Q: What does HSE06 hybrid DFT give for Zn2In2As2SeS (space group Pm) (2 + 2 superlattice)?
A: The density is 5.105 g/cm³, the mean distance to the nearest neighbour is 2.492 Å, the lattice constant a is 8.272 Å, the lattice constant b is 4.165 Å, the lattice constant c is 11.73 Å and the β of the conventional cell is 90.58 °.

Task: estimate the BEEF-vdW result for ordered Zr$_{1.5}$Ti$_{1.5}$Sn (space group P$\bar{6}$m2) (superlattice period 1 + 1).
Answer: reflectance at 589 nm 53.95 %, refractive index at 589 nm 2.983, extinction coefficient at 589 nm 3.170, refractive index at 193 nm 1.199 and extinction coefficient at 193 nm 2.426